Q: What does OFR2 give for Zr₆RuGa₂ (space group P6̄2m)?
A: The density of states within about 0.2 eV of the Fermi level is 1.007 states/eV per atom.

Q: What does SevenNet-l3i5 (machine-learned potential) give for Mg3Al2O6 (space group R3m)?
A: The lowest optical phonon at the zone centre (negative if imaginary) is 83.60 cm⁻¹.

Task: estimate the LDA result for Cu₃Se₂ (space group R32) (under 8 GPa).
Answer: density of states within about 0.2 eV of the Fermi level 0.793 states/eV per atom

Q: What does vdW-DF3-opt2 give for ordered HfS₁.₅Se₀.₅ (space group Fmm2) (under 12 GPa)?
A: The calculated band gap is 0.00 eV.